BaCu9Al4 in I4/mcm, No. 140
functional: r2SCAN
γ (most stable face and termination): 0.65 J m⁻²
electron work function for the energetically most favorable surface orientation and termination: 2.09 eV

CsLi3Ba4As3 in P-6m2, No. 187
functional: r2SCAN+rVV10
γ (most stable face and termination): 0.18 J m⁻²